Calculated properties

With M05-2X, we obtain for Ag2MoTe4 in I-42m, tetragonal a calculated band gap of 2.75 eV.